Pb4Ni2W2O13 [#44] / PBE+U / largest spin moment on one atom 1.800 μB
In2SeS [#187] / PBE+D3(BJ) / elastic constant C13 13.67 GPa / elastic constant C33 37.66 GPa / elastic constant C44 11.51 GPa